compound	system	theory	remark	result
Ru(CH3C(O)CHC(CH2)O)(acac)2 adsorbed on Ru(0001)	acac: acetylacetonate	r2SCAN+rVV10//rev-vdW-DF2	the same calculation in rev-vdW-DF2 missed its lab check; close to its periodic image, so may depend on the cell's size	formation energy relative to Ru(s), CH₄(g), H₂O(g) and H₂(g) 13.51 eV
atomic H adsorbed on Mo(110) precovered with 6.2 Br per nm²	1.12 nm² cell	rev-vdW-DF2	this method missed its lab check on clean surfaces	E_form (ref. H₂(g)) -0.63 eV; change in E_ads with respect to the pristine surface (positive = less strongly bound) 0.07 eV
single N-for-O substitution in amorphous-phase InGaZnO₄	O position with an original first shell of Ga at 1.82 Å, Zn at 2.01 Å and In at 2.11 Å, EC − EF = 0, w.r.t. ½N₂ and ½O₂	HISS	a learned potential made the glass; not checked against measurements, and a related check on crystals missed; one site in one model	defect formation energy, q = +1 5.91 eV; defect formation energy, q = -1 3.25 eV